Calculated properties

1. BaAg₂Sn₂ (space group I4/mmm), substitutional Rb impurity at the Ba site, 1 out of 5: PBEsol substitution energy 1.85 eV
2. ordered InP₀.₂₅As₀.₅Sb₀.₂₅ (space group P4̄2m), neutral antisite As on the Sb sublattice, 32-atom host supercell, chemical potentials taken from the elemental phases: HSE06 (remark: doubtful: it includes the strain energy of another functional's geometry) formation energy -0.45 eV
3. gamma-Ba₄Ta₂O₉ (space group P6₃/m), substitutional Hf impurity at the Ta site, 1 out of 4: HSE06 computed widest gap near the Fermi level 4.924 eV, net spin moment of the cell 1 μB, largest spin moment on one atom 0.412 μB
4. SrRh₂Ga₂ (space group I4/mmm), neutral vacant Ga site, 25-atom host supercell, chemical potentials taken from the elemental phases: PBEsol formation energy 2.81 eV
5. Ga2AlBN4 (space group P-42m), Ge substituting for B, 1 in 4: optB88-vdW (remark: doubtful: it includes the strain energy of another functional's geometry) substitution energy 2.80 eV
6. MgCd3S2Se2 (space group Amm2), neutral S vacancy (next to 2 Cd and 2 Mg), 32-atom cell, from the pure elements: PBEsol formation energy 3.27 eV
7. Ba₂TiRuO₆ (space group Cmmm), substitutional K impurity at the Ba site, 1 out of 6: HSE06 (remark: doubtful: it includes the strain energy of another functional's geometry) substitution energy 3.23 eV
8. ordered CdS₀.₁₂₅Te₀.₈₇₅ (space group Amm2): HSE06 computed widest gap near the Fermi level 1.385 eV, computed gap between filled and empty levels 1.385 eV
9. NbCoSi (space group F4̄3m): HSE06 computed widest gap near the Fermi level 1.567 eV, computed gap between filled and empty levels 1.567 eV
10. TaS₂ (space group R3̄m), substitutional O impurity at the S site, dopant: O, 3.12%: r2SCAN+D3(BJ) mean distance from the doped site to its 3 nearest neighbours 2.096 Å
11. ordered In₀.₆Ga₀.₄P (space group Cm), substitutional Cd impurity at the In site (site 1 of 3), 1 out of 9: BEEF-vdW computed widest gap near the Fermi level 0.695 eV, computed gap between filled and empty levels 0.000 eV
12. TiRuIrAl, thin (110)-oriented layer, thickness t ≈ 11 Å: SG4 work function 4.55 eV
13. Mn2ZnO6 (space group P-31m): PBEsol density of states within about 0.4 eV of the Fermi level 0.441 states/eV per atom, spin polarisation near the Fermi level 97.86 %, largest spin moment on one atom 1.921 μB
14. NaCdAs (space group F-43m): PBEsol bulk modulus 44 GPa
15. CsCaSbBr₆ (112̄0) (space group P312), 7.3 Å thick layer: optB88-vdW ionization energy 6.86 eV
16. La3Si2C2 (space group I4/mmm), (100) surface, 5.7 Å film: r2SCAN+SOC (remark: doubtful: it includes the strain energy of another functional's geometry) surface energy 1.34 J/m²